Crystal, Space group, Case, Theory, Quadrupole coupling constant e²qQ/h of ⁴³Ca [MHz], Integrated spin magnetization in the atom's Voronoi volume [electrons]
cubic Y2O3, Ia-3, "Ca on Y's site next to N on O's site, charge +2, spin 1, on the Y site with 6 O at a mean 2.28 Å, about C1 symmetry, nucleus: Ca with 5 O at 2.22 to 2.39 Å and 1 N at 2.45 Å, part of the defect, 2.45 Å from the atom with the most spin", PBEsol on HSE06 geometries, -5.88, 0.029
AlN, -, "nearest-neighbor O_N–Ca_Al pair, charge +1, spin 1/2, about C1 symmetry, nucleus: Ca with 4 N at 2.16 to 2.86 Å and 1 O at 2.20 Å, part of the defect, 2.22 Å from the atom with the most spin", DD-PBE0 on HSE06 geometries, -3.43, 0.049